Simulation summary

| Formula | Symmetry | Theory | Result |
|---|---|---|---|
| Sc2MgS4 | Imma, orthorhombic | a calculation of effective masses (r2SCAN on HSE06's structure, without spin-orbit coupling) | mean hole mass 0.96 mₑ; density-of-states mass of the electrons 0.71 mₑ; electron mass in the lightest direction 0.43 mₑ; electron mass in the heaviest direction 1.19 mₑ; electrons' distance to the next band at their edge 0.04 eV; density-of-states mass of the holes 1.10 mₑ |
| Ca2FeN2 | C2/m | r2SCAN, averaged at 300 K | mean hole mass 2.26 mₑ |
| InTlCl2 | Amm2, orthorhombic | r2SCAN+rVV10, averaged at 300 K | mean hole mass 0.45 mₑ |
| MnK2AsCl | P4/nmm, tetragonal | r2SCAN+rVV10, averaged at 300 K | mean hole mass 0.79 mₑ |